Task: estimate the DFT-r2SCAN result for Ag on In's site in InAlP2 (P-4m2).
Answer: Ag–P nearest-neighbour bond length for charge 0 2.49 Å, Ag off-site displacement, q = 0 0.01 Å, Ag–P nearest-neighbour bond length for charge -1 2.48 Å, Ag off-site displacement, q = -1 0.02 Å, Ag–P nearest-neighbour bond length for charge -2 2.48 Å and Ag off-site displacement, q = -2 0.01 Å